| crystal | space group | system | method | remark | electron affinity (EA) [eV] |
|---|---|---|---|---|---|
| Ca$_2$CrNbO$_6$ | P2$_1$/c | (010) face, 8.2 Å thick film | HSE | not the ground state | 3.0 |
| ordered Zr$_{0.75}$Ti$_{0.25}$S$_2$ | R$\bar{3}$m | two-dimensional structure, N = 2 layers | HSE06+D3 | - | 5.4 |
| YCuS$_2$ | Pnma | (100) face, 6.6 Å thick film | r²SCAN | - | 3.2 |
| SrHI | P4/nmm | two-dimensional structure, N = 2 layers | r2SCAN+D3(BJ)-ATM | - | 2.4 |
| ordered Sr$_{0.8}$Ca$_{0.2}$S | I4/mmm | (100) face, 6.3 Å thick film | optB88-vdW | - | 2.8 |
| KSnH | P2$_1$/m | (010) face, 9.2 Å thick film | sX-LDA | - | 2.9 |
| SrCaMgAsSb | Cmc2$_1$ | (100) face, 4.5 Å thick film | BLYP | - | 2.1 |
| Hf$_2$Zr$_2$TiSe$_{10}$ | Cm | two-dimensional structure, N = 2 layers | optPBE-vdW | - | 5.4 |
| GeBiTe$_3$ | P$\bar{3}$1m | two-dimensional structure, N = 4 layers | HSE06+D3(BJ) | - | 4.3 |
| CrSeBr | - | two-dimensional structure | HSE | - | 5.4 |
| Zn$_3$SSe$_2$ | Cc | (010) face, 11.8 Å thick film | HISS | - | 3.4 |
| CaAl$_2$Se$_4$ | - | thin film exposing the (100) face, about 7 Å thick, orientation given in the ordered crystal's axes, with tellurium in place of the outermost selenium | HISS | - | 3.1 |
| GaTaO$_4$ | Pnc2 | (110) face, 8.5 Å thick film | DFT-LDA | - | 5.3 |
| CsPdBr$_3$ | C2/c | (110) face, 12.7 Å thick film | DFT-LDA | - | 4.3 |
| ordered In$_{0.75}$Ga$_{0.25}$P | I$\bar{4}$2m | (100) face, 8.7 Å thick film | GGA-PBEsol | - | 4.2 |
| GdS2 | P21/c | (001) surface, 15.5 Å film | HISS | - | 3.7 |